First-principles data

crystal	symmetry	system	theory	remark	result
amorphous InGaZnO4 with a low mass density of 5.53 g cm⁻³	-	Zn atom (bonded to 4 O; 2.54 Å from the defect) at interstitial H (charge -1; as H on metal; nearest metals Zn at 1.6 Å, Zn at 1.7 Å, Zn at 2.5 Å, Zn at 2.9 Å and Zn at 3.1 Å)	LAK on r2SCAN geometries	such values missed their lab check; a learned potential made the glass; usually not the lowest form at this charge; includes a lasting rearrangement of the glass; the sign means little, as η is near 1	⁶⁷Zn quadrupolar coupling constant C_Q -26.9 MHz
elemental silicon	-	W(i), in its lowest form at each charge	DD-r2SCAN	-	relaxation volume in charge state +1 with the Fermi level at the valence band maximum 4.8 Å^3; charge-state +1 relaxation volume, Fermi level pinned to the conduction band edge 2.1 Å^3; dΔE_f/dε for (001) in-plane biaxial strain (positive in tension), q = +1, ε_F = 0 at the VBM -38 meV/%; minimum ∂E_form/∂ε over orientations, uniaxial tension along [110] with lateral relaxation, charge state +1, Fermi level at E_v -18 meV/%; formation energy change per unit tensile strain under [110] uniaxial stress, highest value over orientations, q = +1, E_F at the valence band maximum -17 meV/%
electron-impact ion-pair formation from gas-phase CrOF4 giving O⁺ and CrF4⁻	-	-	ωB97M-V//ωB97X-D3(BJ)	not checked against measurements; far from the other functionals	thermochemical threshold at 0 K 11.38 eV
amorphous SiO2 with 4.1 OH per nm²	-	reaction [C2H3O2]* + Hf(MeCp)2Me(OMe) → Me* + [C2H3O2]Hf(MeCp)2(OMe) (Hf(MeCp)2Me(OMe) = methoxo(methyl)bis(methylcyclopentadienyl)hafnium) at a full inhibitor layer of acetic acid (bound by AcOH + OH* → C2H3O2* + H2O; 3.4 per nm²), less one molecule per cell,, 1.45 nm² cell	r2SCAN+rVV10	not checked against measurements; an unconfirmed saddle; one patch of a glass that a learned potential made; the slab has a lower form	TS energy relative to separated reactants 1.05 eV; barrier height measured from the adsorbed state 2.13 eV
magnesium monoxide	-	H(i), charge +1, atom: O with 1 H at 0.98 Å and 6 Mg at 2.17 to 2.29 Å, 1.0 Å from the defect	DFT (r2SCAN)	-	ground-state Bader charge of O -1.50 e; change in O Bader charge relative to the perfect crystal 0.17 e
a-Si3N4 with 4.3 NH2/nm² and 4.3 NH/nm²	-	reaction N-H* + Hf(MeCp)2Me(OMe) → N-Hf(MeCp)2Me* + MeOH (Hf(MeCp)2Me(OMe) = methoxo(methyl)bis(methylcyclopentadienyl)hafnium) at a full inhibitor layer of butanal (bound by butanal → C4H8O*; 0.9 per nm²), 1.16 nm² cell	r2SCAN+rVV10	one patch of a glass that a learned potential made; the slab has a lower form	d(H–O) of the reacting pair at the TS 1.15 angstrom; d(Hf–N) of the reacting pair at the TS 2.36 angstrom; d(N–H) of the reacting pair at the TS 1.33 angstrom; d(Hf–O) of the reacting pair at the TS 2.41 angstrom
I atom loss from gaseous SiClI3 to form SiClI2	-	-	PBE0-D3(BJ)//ωB97X-D3(BJ)	not checked against measurements	BDE at 0 K 2.86 eV
germanium	-	Cd(Ge)	DFT (r2SCAN)	-	closest cadmium–germanium distance, charge state -1 2.49 angstrom; Δr(Cd) from the lattice site, q = -1 0.02 angstrom; closest cadmium–germanium distance, charge state -2 2.48 angstrom; Δr(Cd) from the lattice site, q = -2 0.03 angstrom
the reaction EtCpH* → (EtCp)* + H* on Si-terminated IrSi(011) (axes b < a < c)	-	EtCpH: 1-ethylcyclopentadiene	harmonic transition-state theory on RPBE//rev-vdW-DF2	-	log10 of the forward rate coefficient in s⁻¹ at 200 °C 6.5; log10 of the forward rate coefficient in s⁻¹ at 300 °C 7.6; log10 of the forward rate coefficient in s⁻¹ at 400 °C 8.5; 300 °C reverse rate constant per site at unit coverages, log10(k/s⁻¹) 7.8; log10 of the probability of reaction per surface impingement from the gas at 300 °C -7.6
rock salt Al0.75Sc0.25N with Be on 4.17% of the cation sites and O on 4.17% of the anion sites	-	stress-free, one quasi-random Al34Sc12Be2N46O2 cell	DFT (PBEsol)	not checked against measurements	a 4.168 angstrom
2H-tungsten(IV) sulfide	-	H(i), 2H polytype, at the measured lattice, charge -1, atom: S with 1 H at 1.47 Å and 3 W at 2.42 to 2.71 Å, 1.5 Å from the defect	HSE06 ΔSCF on r2SCAN geometries	such values missed their lab check, which had only other elements	E_B(S 2p) − E_B(S 2p, perfect crystal) -0.15 eV
polar orthorhombic (Pca21) Hf0.5Zr0.5O2 with Al on 6.25% of the cation sites, compensating vacancies on 1.56% of the O sites and uncompensated vacancies on 3.12% of the O sites	-	stress-free, one quasi-random Hf15Zr15Al2O61 cell	r2SCAN+rVV10	-	effective coordination number around Al 5.0; mean bond length of aluminum atoms 1.906 angstrom; effective coordination number around Hf 6.4; mean bond length of hafnium atoms 2.125 angstrom; effective coordination number around Zr 6.4; mean bond length of zirconium atoms 2.137 angstrom
amorphous Ta2O5 surface bearing 4.7 OH groups per nm²	-	reaction O-H* + RuCpEt(CO)2 → O-RuEt(CO)2* + CpH (RuCpEt(CO)2 = dicarbonyl(cyclopentadienyl)(ethyl)ruthenium), 1.27 nm² cell, gas at 10 Pa	transition-state theory on HSE06-D3(BJ)//r2SCAN+rVV10	r2SCAN+rVV10 missed its lab check on sticking probabilities; one patch of a glass that a learned potential made; the slab has a lower form; with estimated vibrations	log10 of the net rate per site in s⁻¹ at 150 °C, ignoring competing reactions -7.8; log10 of the net rate per site in s⁻¹ at 250 °C, ignoring competing reactions -5.5; log10 of the net rate per site in s⁻¹ at 350 °C, ignoring competing reactions -4.4; log10 of the net rate per site in s⁻¹ at 450 °C, ignoring competing reactions -3.7
In-Ga-Zn oxide (amorphous, 5:1:6 metal atomic ratio)	-	O atom (neighbours Zn at 2.02 Å (which has 4 O), In at 2.14 Å (5 O), Zn at 2.24 Å (5 O), In at 2.36 Å (6 O)), defect-free, quenched sample 4, 1 eV broadening, energy scale calibrated to ZnO's measured peak	r2SCAN with a full core hole	such values missed their lab check; a learned potential made the glass	O K-edge absorption onset at a cross section of 0.25 Mb 531.27 eV; absorption-weighted mean photon energy ⟨E⟩ at the O K edge from 528 to 548 eV 537.82 eV; energy position of peak 1 of 2 in the O K-edge X-ray absorption near-edge structure 532.9 eV; energy of the 2nd of 2 maxima in the oxygen K-edge X-ray absorption spectrum 535.6 eV
zinc-blende boron monoarsenide	-	P(As), in the growth that favours it most, with chemical potentials relative to the elements of -0.82 eV for P and 0 eV for As	r2SCAN with HSE06 band edges	not checked against measurements	defect formation energy ΔH_D,q (q = 0, E_F = E_V) 0.15 eV; defect formation energy at mid-gap 0.15 eV
bare TiN(100)	-	reaction MoO2Cl2 → MoO2Cl2* (between the inhibitors) at a full inhibitor layer of butyltrihydroxysilane (bound by Si(nBu)(OH)3 → SiC4H11O3* + ½ H2; 5.6 per nm²), less one molecule per cell,, 1.78 nm² cell	r2SCAN+rVV10	not checked against measurements	energy change of reaction from isolated reactants to adsorbed products -1.86 eV
individual Cu ad-atom on Cu(100) whose topmost layer has one in four atoms replaced by Ag	-	-	transition-state theory on r2SCAN+rVV10	not checked against measurements; the added element's arrangement is assumed	jump rate per path along the easiest diffusion direction at 25 °C 63 s⁻¹; jump rate per path along the easiest diffusion direction at 100 °C 9800 s⁻¹; jump rate per path along the easiest diffusion direction at 250 °C 3.1e+06 s⁻¹; jump rate per path along the easiest diffusion direction at 400 °C 7.6e+07 s⁻¹
Ti–W pair (neutral atoms, isolated)	-	lowest electronic state found, classical scattering by the repulsive part of the potential, by centre-of-mass energy	scalar-relativistic CCSD(T)	not checked against measurements; less sure, as one determinant describes the pair poorly	elastic momentum-transfer cross section Q_m at 100 eV 3.89 Å²; elastic momentum-transfer cross section Q_m at 300 eV 2.57 Å²; elastic momentum-transfer cross section Q_m at 1000 eV 1.48 Å²; elastic momentum-transfer cross section Q_m at 3000 eV 0.795 Å²
gas-phase dissociation RhMeCl → RhMe + Cl	-	-	r2SCAN-D4//ωB97X-D3(BJ)	not checked against measurements; a ground state's spin is unsure	BDE at 0 K 3.46 eV
third intermediate in the aqueous cleavage of the Si-O bond of Si(OSiH3)F2-OSiH3 (a cluster model of SiO2) by H2PO4⁻	-	3 further explicit waters, etchant at 1 mol/L, associative path; at this point: adduct	ωB97M-V/SMD//B3LYP-D4	-	Si(central)–O(leaving) Wiberg index 0.40; q_IAO(central Si) 1.90 e; IAO-derived partial atomic charge on the O being displaced -0.84 e
(111) face of bare gold	-	ordered monolayer of the thiol C18H38S (R-SH → RS* + ½ H2, R = octadecyl), 5.49 molecules per nm², 2 per cell	optB88-vdW on rev-vdW-DF2 geometries	not checked against measurements; noisy by about 0.05 eV; without the herringbone reconstruction	φ (uncoated substrate) 5.49 eV
gas-phase dissociative ionization e⁻ + AcOMe → CH3OCO + CH3⁺ + 2 e⁻	-	parent molecule: methyl acetate	ωB97M-V//ωB97X-D3(BJ)	-	thermochemical threshold at 0 K 13.80 eV
gaseous AsH2(NEtMe)	-	-	PBE0-D3(BJ)	-	molecular dipole moment 0.94 D; HOMO energy, E_HOMO -6.36 eV; theoretical E_gap (HOMO-LUMO) 6.06 eV; zero-point correction 331.8 kJ mol⁻¹; standard molar entropy at 298 K 361 J/(mol K); harmonic wavenumber of the most intense infrared absorption 2075 cm-1
dissociation of C2H6* into C2H5* and H* on N-terminated ε-TaN(10-11)	-	-	rev-vdW-DF2	this method missed its lab check	energy barrier for the surface reaction from the adsorbed initial state 0.36 eV; transition-state energy referenced to the vapor-phase reactant -0.22 eV
one Au atom on free-standing graphene with a divacancy whose 4 rim atoms each carry one H	-	-	rev-vdW-DF2 on r2SCAN+rVV10 geometries	the same calculation in r2SCAN+rVV10 missed its lab check	binding strength at the deepest site, measured from the isolated atom (positive if bound) 0.86 eV; relative energy of the permeation transition state (reference: isolated atom) 1.27 eV; energy at the global minimum site vs. adatom on the pristine sheet -0.49 eV; relative energy of the pass-through transition state (zero: adatom on pristine sheet) 1.64 eV
wurtzite GaN doped with 16.7% Sc on the cation sites	-	(0001) film at +1% biaxial strain, one quasi-random Ga40Sc8N48 cell, uniform polarization reversal through the layered hexagonal structure	DFT (LDA)	not checked against measurements	switching barrier E_b 388.1 meV per formula unit; energy of the switched state relative to the initial state, with the dopant sites unchanged 0.2 meV per formula unit
β-Ni3Sb	-	r2SCAN structure	LAK	the lattice has imaginary phonons at 295 K in one or more functionals	resistivity–mean free path product, constant-λ approximation 6.79 ×10⁻¹⁶ Ω m²
gas-phase dissociative electron attachment e⁻ + AlMe3(PMe3) → AlMe3⁻ + PMe3	-	-	ωB97M-V//ωB97X-D3(BJ)	not checked against measurements	thermochemical threshold at 0 K 1.06 eV
monoclinic hafnium(IV) oxide	P2_1/c, monoclinic	As(Hf), net spin 1 μB at charge -2 and 0 μB at charge -3	hybrid DFT (HSE06)	one charge is never the lowest (negative U); the same atoms are lower as another defect; the host also self-traps holes; such energies were too low in their lab check	vertical PL energy, valence band hole captured by the defect at q = -3 3.86 eV
Cl2/monoclinic ZrO2(-111) adsorption system, bare surface	-	coverage 0.75 per nm², intact	rev-vdW-DF2//r2SCAN+rVV10	not checked against measurements; at best metastable, as a reacted form is lower in r2SCAN+rVV10	E_ads (negative for stable adsorption) -0.66 eV
decomposition of surface-bound SiH3F to surface-bound SiH3 and fluorine adatom on Mo(321)	-	-	RPBE//rev-vdW-DF2	not checked against measurements	reaction energy with each species adsorbed separately -0.85 eV
gaseous CH2I2	-	name: diiodomethane	ωB97X-D3(BJ)	-	vibrational zero-point energy 0.754 eV; lowest harmonic vibrational frequency 121 cm-1; highest normal-mode frequency (harmonic) 3250 cm-1